Computed values

Within r2SCAN+rVV10 shifted to the HSE06 gap, monoclinic BiZnSr2As (P21/m, monoclinic) is found to have a nb(589 nm) of 3.87, a principal index of refraction at λ = 589 nm with vibration direction 29° from c of 3.92 and a real part of the refractive index at 589 nm with the electric field 13° off the a axis of 4.28.
CaSn2S3 (I4/mmm) was studied in r2SCAN meta-GGA, where its electron density-of-states effective mass equals 1.1 m₀, its Nc at room temperature equals 3e+19 cm^-3, its energy of the next conduction band above the lowest one equals 0.26 eV, its hole effective mass equals 0.11 m₀, its mdh* equals 0.40 m₀ and its hole effective density of states (Nv) at room temperature equals 6.4e+18 cm^-3.